Calculated properties

## LiPt$_{2}$Sn intermetallic (P6$_{3}$/mmc, hexagonal), (0001) plane strained biaxially by -0.75%
r2SCAN meta-GGA results
volume per atom: 17.5 Å³ per atom